DFT results

Compound & Space group & Case & Method & Remark & Work function [eV] \\
\hline
orthorhombic ZnRh₂B(1 1 0) surface & Cmcm & 8.4 Å thick film & PBEsol & - & 4.35 \\
Ga₃Zr₅ & - & (101) surface slab, thickness ≈ 7 Å, Al substituted for the outermost Ga & PBEsol & - & 3.79 \\
Y2N & R-3m & (10-11) surface, 8.9 Å film & MS0 & - & 3.11 \\
YIr2B2 & Fddd & (010) surface, 4.6 Å film & LDA & - & 4.45 \\
ZnNiIrSr & - & (112̄0) surface slab, thickness ≈ 8 Å, Pt substituted for the outermost Ir & r2SCAN & - & 3.67 \\
TaGe & P213 & (001) surface, 5.1 Å film & PBEsol & - & 4.09 \\
rhombohedral Ni₂IrSc₄(0001) surface & R3̄m & 21.5 Å thick film & LDA & - & 2.80 \\
tetragonal MgSrBa₂(1 1 0) surface & P4/mmm & 12.2 Å thick film & MS0 & - & 2.47 \\
rhombohedral CuK₄RbSb₂(101̄0) surface & R3̄m & 8.5 Å thick film & LDA & - & 1.63 \\
tetragonal RuCrNb₂N₂(1 1 0) surface & P4mm & 8.5 Å thick film & WC & - & 3.65 \\
Sc4PdGa3 & P4/mmm & (110) surface, 11.7 Å film & optB88-vdW & - & 4.12 \\
MnP-type nickel germanide(0 1 0) surface & - & 3.4 Å thick film & r2SCAN & - & 4.96 \\
MnNiSTe & R3m & sheet, 1 layer & rVV10 & doubtful & 4.84 \\
monoclinic BiRuAs(0 1 0) surface & P2₁/c & 6.4 Å thick film & r2SCAN & - & 4.42 \\
rhombohedral Ru₄WTi₃(112̄0) surface & R3̄m & 6.5 Å thick film & HSE12s & - & 4.71 \\
tetragonal Zn₂IrMg(1 0 0) surface & I4̄m2 & 7.5 Å thick film & TM & - & 4.05 \\
tetragonal Ni₂TbGe₂(1 0 0) surface & I4/mmm & 4.0 Å thick film & HSE06 & - & 4.24 \\
orthorhombic Zn₅Au₂Ca(0 1 0) surface & Immm & 11.1 Å thick film & r2SCAN+SOC & - & 3.93 \\
InMg₂N & - & (112̄0) surface slab, thickness ≈ 8 Å, indices referred to the ordered cell, Al substituted for the outermost In & r2SCAN & - & 3.90 \\
HgBi2 & P-3m1 & (10-10) surface, 7.8 Å film & v2-sregTM & - & 4.18 \\
rhombohedral Al₄CuNi₂(112̄0) surface & R3m & 4.1 Å thick film & r2SCAN+rVV10 & - & 4.40 \\
tetragonal MoNb(1 0 0) surface & P4/nmm & 9.0 Å thick film & WC & - & 4.50 \\
tetragonal Ir₅VNb₄(1 1 0) surface & P4/mmm & 6.0 Å thick film & HSE12 & - & 4.58 \\
tetragonal CuRh₅(1 0 1) surface & P4/mmm & 7.8 Å thick film & HSE06 & - & 4.55 \\